DFT results

compound  system  method  Wiberg bond index (WBI) for the Ta-N bond to the departing group  IAO atomic charge at the Ta centre [e]  q<sub>IAO</sub>(leaving N) [e]  Wiberg index of the Ta–Cl bond just formed
intermediate of HCl-mediated Ta-N bond scission in TaO(OH)<sub>2</sub>-NHTaO(OH)<sub>2</sub> (cluster model of the surface oxide on Ta nitride) in water  3 further explicit waters, etchant at 1 mol/L, its parts already together, a path on which the metal first binds the new group; at this point: with the bond whole and a new group other than water on the metal  ωB97M-V/SMD//B3LYP-D4  0.51  1.79  -0.94  0.64